DFT results

According to r²SCAN+D3(BJ), CdI2-type silicon disulfide (under 3 GPa pressure) has a relative volume variation of -6.584 %.
At the r²SCAN+D3(BJ) level, hexagonal C₆N₆O₃ (P6₃/m) (under 4 GPa pressure) (remark: doubtful) shows a relative volume variation of -15.69 %.
At the GGA-PBEsol level, tetragonal AgTbTe₂ (P-42₁m) (under 1 GPa pressure) shows a relative volume variation of -2.325 %.
At the GGA-PBEsol level, HfTi2C3 (P-3m1) (at 15 GPa) shows a relative volume variation of -6.461 %.
According to r²SCAN, tI16-B₂CO (under 5 GPa pressure) has a relative volume variation of -1.623 %.
At the r²SCAN level, tetragonal Ca₄S₃Se (P4/mmm) (under 1 GPa pressure) shows a relative volume variation of -1.616 %.
According to r²SCAN, tetragonal V₂YLaO₈ (I-4m2) (under 12 GPa pressure) has a relative volume variation of -7.612 %.
According to r²SCAN, wurtsalt ZrZnN₂ (under 10 GPa pressure) has a relative volume variation of -4.589 %.
According to r²SCAN, tetragonal Ga₂InSb₃ (I-4m2) (under 2 GPa pressure) has a relative volume variation of -3.597 %.
According to r²SCAN, tetragonal CuRh₅ (P4/mmm) (under 4 GPa pressure) has a relative volume variation of -1.510 %.
According to r²SCAN, trigonal Bi₂SrO₆ (P-31m) (under 9 GPa pressure) has a relative volume variation of -9.416 %.
At the HSE06+D3 level, rhombohedral F (fluorine) (R-3m) (under 4 GPa pressure) (remark: doubtful: two programs disagree under rVV10) shows a relative volume variation of -24.13 %.
At the r²SCAN level, tetragonal Al₂GaZr (I4/mmm) (under 5 GPa pressure) shows a relative volume variation of -4.079 %.
According to r²SCAN, tetragonal RbKH₂F₄ (I422) (under 2 GPa pressure) has a relative volume variation of -5.681 %.
At the r²SCAN level, tetragonal diiron boride (I4/mcm) (under 4 GPa pressure) shows a relative volume variation of -1.588 %.
At the r²SCAN level, Fe2Co (I4/mmm) (at 4 GPa) shows a relative volume variation of -1.928 %.